- Sr2Ca2Si3GeN4 [Pm]: GGA-PBEsol mean density of states in a window of roughly ±0.4 eV centred on E$_{F}$ 0.195 states/eV per atom